DFT results

TASK run on interstitial-type H defect near the boundary of non-crystalline Hf0.5Zr0.5O2 on non-crystalline SiO2, depth of 0.1 Å in amorphous Hf0.5Zr0.5O2 from interface 1, 1 O neighbor(s) in charge state +1, 1 Hf neighbor(s) in charge state -1 (remark: one site in one model; a metastable level in HSE06; includes a wider rearrangement of the stack; not converged with the cell's size; the same calculation in HSE06 missed its lab check) finished: transition level above valence band of amorphous Hf0.5Zr0.5O2 (0/-1) = 1.42 eV